Computed values

Compound, System, Method, Remark, Total electron-impact ionization cross section at 50 eV [Å²], Total electron-impact ionization cross section at 70 eV [Å²], Total electron-impact ionization cross section at 100 eV [Å²], Total electron-impact ionization cross section at 200 eV [Å²], Total electron-impact ionization cross section at 500 eV [Å²], Total electron-impact ionization cross section at 1000 eV [Å²]
gaseous V(OMe)4, name: tetramethoxovanadium, binary-encounter-Bethe (BEB) theory on Hartree-Fock orbitals with an ωB97M-V threshold, not checked against measurements; Hartree-Fock's electronic state may differ from DFT's, 18.0, 19.9, 20.1, 16.9, 10.4, 6.39
gaseous Co(allyl)(CO), name: (allyl)(carbonyl)cobalt, binary-encounter-Bethe (BEB) theory on Hartree-Fock orbitals with an ωB97M-V threshold, not checked against measurements; its ionization threshold is unsure; Hartree-Fock's electronic state may differ from DFT's, 11.3, 12.3, 12.3, 10.4, 6.52, 4.08
gaseous GaMe2(PH3), name: dimethyl(phosphine)gallium, binary-encounter-Bethe (BEB) theory on Hartree-Fock orbitals with an ωB97M-V threshold, not checked against measurements, 14.1, 14.5, 13.8, 10.7, 6.27, 3.84
gaseous TaEtCl3, name: trichloro(ethyl)tantalum, binary-encounter-Bethe (BEB) theory on Hartree-Fock orbitals with an ωB97M-V threshold, not checked against measurements; Hartree-Fock's electronic state may differ from DFT's, 17.6, 18.6, 18.0, 14.1, 8.19, 4.94
gaseous SnMe(SiH3), name: methyl(silyl)tin, binary-encounter-Bethe (BEB) theory on Hartree-Fock orbitals with an ωB97M-V threshold, not checked against measurements, 12.4, 12.2, 11.2, 8.16, 4.49, 2.65
gaseous Si(NH2)(OMe)2, name: amidodimethoxosilicon, binary-encounter-Bethe (BEB) theory on Hartree-Fock orbitals with an ωB97M-V threshold, not checked against measurements, 12.5, 13.6, 13.5, 11.0, 6.63, 4.05
gaseous Co(CO)(NO)(CNMe), name: carbonyl(methyl isocyanide)(nitrosyl)cobalt, binary-encounter-Bethe (BEB) theory on Hartree-Fock orbitals with an ωB97M-V threshold, not checked against measurements; its ionization threshold is unsure; Hartree-Fock's electronic state may differ from DFT's; spin-contaminated, 11.6, 13.0, 13.5, 11.8, 7.56, 4.77
gaseous NbCl, name: niobium monochloride, binary-encounter-Bethe (BEB) theory on Hartree-Fock orbitals with an ωB97M-V threshold, not checked against measurements; Hartree-Fock's electronic state may differ from DFT's, 9.06, 9.12, 8.58, 6.54, 3.74, 2.24
gaseous GaMe(OiPr), name: isopropoxo(methyl)gallium, binary-encounter-Bethe (BEB) theory on Hartree-Fock orbitals with an ωB97M-V threshold, not checked against measurements, 14.3, 15.3, 15.1, 12.3, 7.45, 4.61
gaseous GaMe(OEt), name: ethoxo(methyl)gallium, binary-encounter-Bethe (BEB) theory on Hartree-Fock orbitals with an ωB97M-V threshold, not checked against measurements, 12.0, 12.9, 12.7, 10.3, 6.31, 3.93
gaseous BH(OtBu), name: (tert-butoxo)hydridoboron, binary-encounter-Bethe (BEB) theory on Hartree-Fock orbitals with an ωB97M-V threshold, not checked against measurements, 12.8, 13.7, 13.5, 10.9, 6.43, 3.91
gaseous ReO(NMe2), name: (dimethylamido)oxorhenium, binary-encounter-Bethe (BEB) theory on Hartree-Fock orbitals with an ωB97M-V threshold, not checked against measurements; Hartree-Fock's electronic state may differ from DFT's, 12.7, 13.6, 13.5, 11.0, 6.57, 4.02
gaseous Rh(hfac)(cod), "name: (1,5-cyclooctadiene)(hexafluoroacetylacetonato)rhodium", binary-encounter-Bethe (BEB) theory on Hartree-Fock orbitals with an ωB97M-V threshold, not checked against measurements; Hartree-Fock's electronic state may differ from DFT's, 33.3, 37.3, 38.1, 32.6, 20.3, 12.6
gaseous Li(dmae), name: (2-dimethylaminoethoxo)lithium, binary-encounter-Bethe (BEB) theory on Hartree-Fock orbitals with an ωB97M-V threshold, not checked against measurements, 15.0, 16.1, 15.8, 12.8, 7.57, 4.61
gaseous ZrCp(OH), name: (cyclopentadienyl)(hydroxo)zirconium, binary-encounter-Bethe (BEB) theory on Hartree-Fock orbitals with an ωB97M-V threshold, not checked against measurements; Hartree-Fock's electronic state may differ from DFT's, 17.3, 18.0, 17.4, 13.7, 8.05, 4.88
gaseous Bi(NMe2)2, name: bis(dimethylamido)bismuth, binary-encounter-Bethe (BEB) theory on Hartree-Fock orbitals with an ωB97M-V threshold, not checked against measurements, 19.5, 20.4, 19.6, 15.3, 8.87, 5.34
gaseous MnI, name: manganese monoiodide, binary-encounter-Bethe (BEB) theory on Hartree-Fock orbitals with an ωB97M-V threshold, not checked against measurements; Hartree-Fock's electronic state may differ from DFT's, 9.66, 9.37, 8.56, 6.38, 3.67, 2.23
gaseous W(CO)2(NO), name: dicarbonyl(nitrosyl)tungsten, binary-encounter-Bethe (BEB) theory on Hartree-Fock orbitals with an ωB97M-V threshold, not checked against measurements; Hartree-Fock's electronic state may differ from DFT's, 12.1, 13.2, 13.2, 11.1, 6.82, 4.22
gaseous AlH(NHMe), name: hydrido(methylamido)aluminium, binary-encounter-Bethe (BEB) theory on Hartree-Fock orbitals with an ωB97M-V threshold, not checked against measurements, 8.83, 9.01, 8.52, 6.50, 3.71, 2.22
gaseous GaMe2(AsH3), name: (arsine)dimethylgallium, binary-encounter-Bethe (BEB) theory on Hartree-Fock orbitals with an ωB97M-V threshold, not checked against measurements, 14.4, 14.7, 14.0, 10.8, 6.33, 3.88
gaseous Rh(NH2)2, name: diamidorhodium, binary-encounter-Bethe (BEB) theory on Hartree-Fock orbitals with an ωB97M-V threshold, not checked against measurements; its ionization threshold is unsure; Hartree-Fock's electronic state may differ from DFT's, 9.92, 10.6, 10.5, 8.65, 5.26, 3.23
gaseous Ag(dmae), name: (2-dimethylaminoethoxo)silver, binary-encounter-Bethe (BEB) theory on Hartree-Fock orbitals with an ωB97M-V threshold, not checked against measurements; Hartree-Fock's electronic state may differ from DFT's, 18.1, 19.6, 19.6, 16.2, 9.85, 6.06
gaseous GeMe2(NH2), name: amidodimethylgermanium, binary-encounter-Bethe (BEB) theory on Hartree-Fock orbitals with an ωB97M-V threshold, not checked against measurements, 11.7, 12.1, 11.6, 9.02, 5.19, 3.12
gaseous Ge(OH), name: hydroxogermanium, binary-encounter-Bethe (BEB) theory on Hartree-Fock orbitals with an ωB97M-V threshold, not checked against measurements, 5.50, 5.58, 5.28, 4.07, 2.35, 1.42